Calculated properties

oxygen at the (20-21)[1-210] symmetric tilt grain boundary in hcp ruthenium, preferred interstitial site, areal solute density 1/0.72 nm⁻² by DFT (r2SCAN) (remark: this method missed its lab check) => solute binding energy relative to an interstitial site in bulk Ru, negative if bound -1.19 eV